Computed values

optB86b-vdW gives NbSnSSe3 (space group P3m1) (remark: doubtful: it includes the strain energy of another functional's geometry) a formation energy of -0.61 eV per atom.
r²SCAN+rVV10 predicts that HfMo3SSe5Te2 (space group Pm) has a formation energy of -0.75 eV per atom.
PET-OMat-S (machine-learned potential) gives IrCuPt$_{4}$ (space group I422, No. 97) a formation energy of 0.24 eV per atom.
LDA predicts that SnGeAs$_{2}$ (space group I-42d, No. 122) has a formation energy of 0.15 eV per atom.
MACE-MPA-0 (machine-learned potential) gives Sr$_{2}$AuSi (space group Amm2, No. 38) a formation energy of -0.55 eV per atom.
r²SCAN+SOC gives Au$_{2}$Ag$_{2}$In$_{3}$Sn$_{5}$ (space group Fmm2, No. 42) a formation energy of -0.05 eV per atom.
r2SCAN predicts that InSbTe$_{4}$ (space group C2/m, No. 12) (remark: doubtful: it includes the strain energy of another functional's geometry) has a formation energy of -0.12 eV per atom.
HSE06 predicts that AlRhH6 (space group R-3m) (remark: doubtful: it includes the strain energy of another functional's geometry) has a formation energy of 0.22 eV per atom.
PBEsol gives chalcopyrite AgInSe$_{2}$ (space group I-42d, No. 122) a formation energy of -0.37 eV per atom. In experiments on it, the formation enthalpy is -241.8 kJ/mol.
rVV10 gives HgPSeS$_{2}$ (space group C2/m, No. 12) a formation energy of -0.21 eV per atom.
HSE06 predicts that CdBeZn$_{2}$S$_{4}$ (space group R3m, No. 160) (remark: doubtful: it includes the strain energy of another functional's geometry) has a formation energy of -0.90 eV per atom.
WC predicts that CPb$_{3}$ (space group P3m1, No. 156) has a formation energy of 0.84 eV per atom.
PET-MAD-S 1.6 (machine-learned potential) gives orthorhombic Cu2ZnGeS2Se2 (space group Fmm2) a formation energy of -0.51 eV per atom.
r2SCAN predicts that HfNi$_{5}$ (space group Cmmm, No. 65) has a formation energy of -0.25 eV per atom.
r2SCAN gives ZrSnSi$_{2}$CGe$_{3}$ (space group Cm, No. 8) a formation energy of 0.18 eV per atom.
LDA predicts that Cs$_{2}$K$_{2}$OAt$_{2}$ (space group I4/mmm, No. 139) (remark: doubtful: it includes the strain energy of another functional's geometry) has a formation energy of -1.44 eV per atom.